Calculated properties

silver selenide (Ag$_2$Se) in Cmcm, no. 63, constrained to the Ag$_2$S lattice / HSE06 hybrid DFT (remark: doubtful: it relaxed to a cell whose proportions differ from the given one's by over 8%) / calculated smallest direct gap: 1.601 eV [experiment: unstrained Ag2Se (P212121): band gap 0.08 eV (293 K)]
Sr$_4$BaS$_5$ in I4/mmm, no. 139 / WC / calculated smallest direct gap: 2.286 eV
ScGaAl$_2$N$_4$ in Cmmm, no. 65, uniaxial strain ε = -1.5% along [100] / TM / calculated smallest direct gap: 2.354 eV
YCuOS in R-3m, no. 166 / optB88-vdW / calculated smallest direct gap: 1.814 eV
BaLa$_2$ZrO$_6$ in R3, no. 146 / HSE06 hybrid DFT / calculated smallest direct gap: 5.779 eV / hole mass (harmonic mean over directions): 1.523 m_e
hexagonal sodium antimonide in P6$_3$/mmc, no. 194 / GW (G0W0 from PBE) / calculated smallest direct gap: 1.047 eV [experiment: band gap 1.1 eV (α)]
CuGaSnTe$_4$ in I-4, no. 82 / GW (G0W0 from HSE06) / calculated smallest direct gap: 1.337 eV
SrSnHgO$_2$I$_2$ in Cm, no. 8 / HSE06 hybrid DFT / calculated smallest direct gap: 3.029 eV
InAl$_2$As$_3$ in I-4m2, no. 119 / GLLB-SC / calculated smallest direct gap: 1.987 eV
Ge$_4$O$_2$SBr$_2$ in C2/m, no. 12 / GW (G0W0 from HSE06) / calculated smallest direct gap: 2.117 eV
SrAg2Te2 in P-3m1 / MS2 / calculated smallest direct gap: 1.122 eV
K$_2$TlInI$_4$ in P2/m, no. 10 / r2SCAN meta-GGA / calculated smallest direct gap: 2.996 eV
LaCuSeTe in R-3m, no. 166 / GW (G0W0 from r2SCAN) / calculated smallest direct gap: 1.077 eV
PbMgSSe in C2/m, no. 12 / WC / calculated smallest direct gap: 1.839 eV
Be$_4$IrIn in F-43m, no. 216, constrained to the Be$_4$IrAl lattice / LDA (VWN) / calculated smallest direct gap: 1.119 eV
cesium tellurium iodide (Cs$_2$TeI$_6$) in Fm-3m, no. 225 / DFT (PBEsol) / calculated smallest direct gap: 1.526 eV